Task: estimate the ωB97X-D3(BJ) result for the gas-phase abstraction Mo((CH3)3CN)2Cl2 + SiCl3 → Mo((CH3)3CN)2Cl + SiCl4.
Answer: q_Hirshfeld(Mo) in product 1 0.64 e, Si–Cl internuclear separation for the new bond in the second-listed product 2.02 angstrom, Mayer bond order between the newly bonded Si and Cl atoms in the second product 1.25 and Hirshfeld (stockholder) charge on the second product's Si atom 0.34 e